crystal, symmetry, system, functional, remark, result
MgVO3, No. 63, "Mo_Mg, 25% Mo", DD-r2SCANH, -, calculated E_LUMO − E_HOMO 2.527 eV; total magnetic moment per cell 6 μ_B; largest local spin magnetic moment μ_spin 2.395 μ_B
Ti3Ni, No. 223, "Hf_Ti, 1 in 24", PET-OMat-S (machine-learned potential), -, substitution energy E_sub 0.28 eV
Ni2Si3, P63/mmc, "Pt substituting for Ni, 1 in 12", DFT-PBEsol, -, "near-Fermi-level density of states (DOS, window half-width ≈ 0.4 eV) 0.276 states/eV per atom"
WRh5, No. 189, "neutral V_W, 36-atom cell", MS-PBEl, -, "near-Fermi-level density of states (DOS, window half-width ≈ 0.4 eV) 1.098 states/eV per atom"
hafnium disilicide, No. 15, "Zn_Si (next to 6 Hf and 2 Si), 1 in 20", OFR2, doubtful: it includes the strain energy of another functional's geometry, substitution energy E_sub 0.06 eV
BaAgO2, No. 123, "Au_Ag (site 1 of 2), 12.5% Au", DFT-r2SCAN, -, a-axis lattice constant 4.285 Å; lattice parameter c 3.659 Å; mean dopant–neighbour distance over the 4 closest atoms 2.031 Å; atomic volume change ΔΩ/Ω_0 0.360 %
arsenic telluride, No. 2, -, rev-vdW-DF2, -, calculated E_LUMO − E_HOMO 0.121 eV
Mg2STe, No. 122, -, DFT-PBEsol, -, E_f -1.10 eV per atom
Zr2TaNbNi4Ge8, No. 107, -, DFT-HSE06, doubtful: it includes the strain energy of another functional's geometry, ΔE_mix vs. P4mm ZrNbNi2Ge4 and P4mm ZrTaNi2Ge4 22.80 meV per atom
Na2SnI3Cl, No. 38, -, PET-OMat-S (machine-learned potential), -, average volume per atom 37.4 Å3/atom
Ti4Fe(100) surface, No. 87, 3.5 Å film, DFT-HSE06, -, work function φ 3.22 eV
Bi4Sb2Se4Te5, No. 8, -, rVV10, -, bulk elastic modulus 34 GPa
lead iodide, No. 156, "2D form, 1 layer", r2SCAN+rVV10, -, valence band maximum below the vacuum level 6.62 eV
ScHf2Zr4Ti, No. 123, -, DFT-r2SCAN, -, a-axis lattice constant 4.465 Å; lattice parameter c 8.980 Å
Hf2NiC, Cmcm, -, WC, -, "near-Fermi-level density of states (DOS, window half-width ≈ 0.2 eV) 0.433 states/eV per atom"
Ir7Rh2(11-20) surface, No. 162, 4.7 Å film, DFT-PBEsol, -, γ_surf 3.17 J/m^2
BaAlSnH, P3m1, "neutral H vacancy, 36-atom cell, from the pure elements", DFT (LDA), doubtful: it includes the strain energy of another functional's geometry, formation energy E_f 0.92 eV
Cs2Li3At5(010) surface, No. 12, 4.8 Å film, HSEsol, doubtful: it includes the strain energy of another functional's geometry, γ_surf 0.11 J/m^2
NbVMn2(110) surface, No. 123, 8.3 Å film, DFT-PBEsol, doubtful, "near-Fermi-level density of states (DOS, window half-width ≈ 0.2 eV) 0.831 states/eV per atom; spin polarization near E_F -12.74 %; largest local spin magnetic moment μ_spin 1.158 μ_B"
Ni6AuAg3InSn, No. 156, -, DFT-HSE06, -, average volume per atom 16.0 Å3/atom
MgNiP2O7, No. 5, "neutral V_O (site 3 of 4), 33-atom cell", LDA+U, -, total magnetic moment per cell 6 μ_B; largest local spin magnetic moment μ_spin 1.781 μ_B
Hf2N, P-3m1, -, DFT-HSE06, doubtful: it includes the strain energy of another functional's geometry, E_f -1.29 eV per atom
orthorhombic beryllium silicon nitride, -, "Mn_Be, 1 in 8", r2SCAN+rVV10, -, calculated max. energy gap near E_F 2.992 eV; calculated E_LUMO − E_HOMO 2.992 eV
La2Rh4ZnGa3, No. 115, "Ni_Zn, 1 in 4", r2SCAN+rVV10, -, "near-Fermi-level density of states (DOS, window half-width ≈ 0.4 eV) 0.511 states/eV per atom"
CeRh2B2C, I4/mmm, -, DFT (LDA), "doubtful: the average over energy may be far from the value at the Fermi level itself, and can even change the other way", "near-Fermi-level density of states (DOS, window half-width ≈ 0.2 eV) 1.106 states/eV per atom"
Zn3CdSSeTe2, No. 38, -, DFT-PBEsol, -, E_f -0.50 eV per atom
Sc3GeS2, No. 164, "Bi_Ge, 1 in 4", SOGGA, doubtful: it includes the strain energy of another functional's geometry, substitution energy E_sub 0.71 eV
HfZr5N5, P-1, "Nb substituting for Zr (site 3 of 3), 1 in 15", r2SCAN+SOC, doubtful: it includes the strain energy of another functional's geometry, substitution energy E_sub 1.20 eV
LaNbPO(100) surface, No. 129, 6.0 Å film, MS0, -, work function φ 3.21 eV
K2LiAlP2, No. 72, -, DD-r2SCANH, -, calculated max. energy gap near E_F 3.248 eV; calculated E_LUMO − E_HOMO 3.248 eV
Ga2SiTe, I-42d, -, DFT-HSE06, -, average volume per atom 26.0 Å3/atom
HfPtNi4, No. 216, "Cu_Pt, 1 in 4", MACE-MPA-0 (machine-learned potential), -, substitution energy E_sub 0.80 eV